Simulation summary

Crystal  System  Theory  Remark  Mean energy change of the reaction on going from zero to this coverage [eV]
H-terminated 4H-SiC(0001) (one H per top Si) with 1.0 H per nm² replaced by Br  reaction H(surface) + HBr(g) → Br(surface) + H2(g), periodic surface cell, 0.98 nm² in area  (RPA+rSE)@PBEsol//r²SCAN+rVV10  r2SCAN+rVV10 missed its lab check on metals; on the hexagonally stacked one of this polytype's two terraces  -1.00
hydroxylated monoclinic ZrO2(001), with 7.5 bridging OH per nm², after replacing 5.6 OH per nm² by Cl  reaction OH(surface) + 1/2 Cl2(g) → Cl(surface) + 1/2 O2(g) + 1/2 H2(g), 1.07 nm² cell  r²SCAN+rVV10  not checked against measurements  1.56